Simulation summary

formula	symmetry	case	method	remark	result
Cu3In	I4/mmm	Pd substituting for Cu (site 2 of 2), 1 in 24	r2SCAN	-	D(E) averaged from about 0.4 eV below to about 0.4 eV above E_F 0.269 states/eV per atom
Ga1 In5 P3 Sb3	P3m1	substitutional Bi impurity at the Sb site (site 1 of 3), substitution level 1/9	mBEEF	doubtful: it includes the strain energy of another functional's geometry	ΔE_sub 0.42 eV
Ta-Ni compound Ta3Ni	Pm-3n	substitutional Sc impurity at the Ta site, substitution level 1/24	r2SCAN	-	D(E) averaged from about 0.4 eV below to about 0.4 eV above E_F 0.850 states/eV per atom
NiSbO2	C2221	(001) surface, 9.8 Å film	PET-OMat-S (machine-learned potential)	-	surface energy per unit area 0.73 J/m2
indium gallium aluminum arsenide InGa2AlAs4	C2/m	neutral As on the Ga site, 32 atoms per supercell	r2SCAN	-	average outward displacement of the defect's nearest neighbors 0.053 Å; greatest distance moved by any host atom 0.264 Å
strontium palladium silver silicide SrPdAgSi2	I-4m2	-	PET-OMat-S (machine-learned potential)	-	lowest optical phonon frequency at Γ (imaginary shown as negative) 88.58 cm^-1
VMo2NbSe8	P-6m2	neutral Se vacancy (site 1 of 4), 36-atom cell	rVV10	-	average outward displacement of the defect's nearest neighbors 0.068 Å; greatest distance moved by any host atom 0.164 Å
TiSiC2	P-4m2	-	MACE-MPA-0 (machine-learned potential)	-	bulk elastic modulus 169 GPa
SrHOI	C2/m	Br substituting for I, 12.5% Br	RS-DDH	-	theoretical max. energy gap near E_F 6.010 eV; theoretical occupied-unoccupied gap 6.010 eV
Sr2PdAg	Fm-3m	(110) surface, 5.3 Å film	HISS	doubtful: it includes the strain energy of another functional's geometry	surface energy per unit area 0.43 J/m2
Sc3Pd12In	P4/mmm	Zn substituting for Pd (site 4 of 5), 8.33% Zn	r2SCAN+SOC	-	D(E) averaged from about 0.4 eV below to about 0.4 eV above E_F 0.366 states/eV per atom
F2 Mn1 S2 Sr2	P-4m2	-	r2SCAN+rVV10	-	theoretical max. energy gap near E_F 2.775 eV; theoretical occupied-unoccupied gap 2.775 eV
La-Pd-Au compound La2Pd2Au3	C2/m	(001) face, d_slab = 6.7 Å	HSEsol	doubtful	D(E) averaged from about 0.2 eV below to about 0.2 eV above E_F 0.691 states/eV per atom
Sr-Au-Ag compound Sr2Au3Ag	Fmmm	-	r2SCAN	-	a-axis lattice constant 7.810 Å; b 9.521 Å; c lattice constant 16.53 Å; ρ_calc 9.448 g/cm3; ⟨d_NN⟩ 2.941 Å; mean Sr–neighbor distance (12 nearest neighbors) 3.374 Å
Ta-Rh-Ga compound TaRh5Ga4	P4/mmm	substitutional In impurity at the Ga site (site 2 of 2), substitution level 1/16	HSEsol	-	D(E) averaged from about 0.4 eV below to about 0.4 eV above E_F 0.282 states/eV per atom
hafnium zirconium sulfide HfZr2S6	P-31m	two-dimensional (2D) nanosheet, N = 3 layers	rev-vdW-DF2	-	valence band maximum below the vacuum level 6.53 eV
Al1 Ga3 P3 Sb1	R3m	(11-20) face, d_slab = 7.9 Å	r2SCAN	-	theoretical direct gap E_g,dir 1.555 eV
C3 Si5	I-42m	neutral C monovacancy (site 1 of 2), 40 atoms per supercell	DD-RSH-CAM	doubtful: the moment doesn't fit the electron count, so bands are partly filled on this k-mesh	theoretical max. energy gap near E_F 0.469 eV; theoretical occupied-unoccupied gap 0.000 eV; net spin magnetic moment per cell 1.75 μ_B; maximum local spin moment 0.083 μ_B
Ag5Al3	C2/m	(100) surface, 4.6 Å film	r2SCAN+SOC	doubtful: it includes the strain energy of another functional's geometry	surface energy per unit area 0.96 J/m2
Mg2Sc3Cu	P4/mmm	-	PBEsol	-	lowest optical phonon frequency at Γ (imaginary shown as negative) 88.20 cm^-1
Mg-La-Al compound MgLa2Al	P4/mmm	-	r2SCAN	-	a-axis lattice constant 3.847 Å; c lattice constant 8.010 Å
Co-Au compound CoAu8	I4/mmm	-	EAM (force field)	not the ground state; without LO-TO splitting	highest-frequency Γ mode without LO–TO splitting 146 cm^-1
Mg-Sc-Au-Zn compound Mg2Sc2Au3Zn	P-4m2	-	r2SCAN	-	a-axis lattice constant 4.686 Å; c lattice constant 6.613 Å
C1 F2 Ti2	-	neutral F monovacancy in a sheet, 45 atoms per supercell	MS1	-	D(E) averaged from about 0.4 eV below to about 0.4 eV above E_F 0.342 states/eV per atom